DFT results

rev-vdW-DF2 predicts that Mo(C6H6)/t-MoSi2(112) (Si-terminated) has a nearest-neighbour Mo_ads–Si_surf distance of 2.59 Å, a shortest molybdenum-molybdenum bond from adsorbate to surface of 3.25 Å, a r_max(Mo–C), adsorbate-internal bonds of 2.34 Å and a longest C–C bond in the adsorbed species of 1.43 Å.